{"formula": "Li₂IrI₅Br", "sg": "Cm", "xc": "PBEsol+SOC", "remark": "doubtful: it includes the strain energy of another functional's geometry", "energy of mixing from Li2IrBr6 and Li2IrI6 in the P-31m structure [meV/atom]": 1.128}